DFT results

Q: What does r2SCAN on HSE06 geometries give for the C-C pair (C(N)–C(Si)) in β-silicon nitride [No. 176] (charge +2, spin 1/2, on the N site with 3 Si at a mean 1.73 Å, about Cs symmetry, nucleus: N with 3 Si at 1.73 to 1.76 Å, 3.04 Å from the atom with the most spin, mean of 2 alike)?
A: The ¹⁴N nuclear quadrupole coupling constant is -1.93 MHz and the Voronoi spin population of the atom is 0.021 electrons.

Task: estimate the r2SCAN on HSE06 geometries result for the O-vacancy pair (O(N)–V(Si)) in sinoite (disilicon dinitride oxide) (charge -2, spin 1/2, about C1 symmetry, nucleus: N with 2 Si at 1.64 Å, 2.73 Å from the atom with the most spin).
Answer: ¹⁴N nuclear quadrupole coupling constant -1.39 MHz and Voronoi spin population of the atom 0.204 electrons

Task: estimate the r2SCAN on HSE06 geometries result for Al on N's site in wurtzite AlN [P63mc] (charge -1, spin 1/2, about Cs symmetry, nucleus: N with 4 Al at 1.86 to 1.91 Å, 3.15 Å from the atom with the most spin, mean of 2 alike) (remark: the sign means little, as η is near 1).
Answer: ¹⁴N nuclear quadrupole coupling constant 0.42 MHz

Task: estimate the r2SCAN on HSE06 geometries result for interstitial N in wurtzite GaN [P63mc] (charge 0, spin 1/2, about Cs symmetry, nucleus: N with 1 N at 1.34 Å and 2 Ga at 1.88 to 1.90 Å, part of the defect and with the most spin).
Answer: ¹⁴N nuclear quadrupole coupling constant -3.04 MHz and Voronoi spin population of the atom 0.609 electrons

Task: estimate the r2SCAN on HSE06 geometries result for the N self-interstitial in boron nitride [No. 216] (charge 0, spin 1/2, about D2 symmetry, nucleus: N with 4 B at 1.53 to 1.58 Å, 2.24 Å from the atom with the most spin, mean of 4 alike).
Answer: ¹⁴N nuclear quadrupole coupling constant -0.61 MHz and Voronoi spin population of the atom 0.038 electrons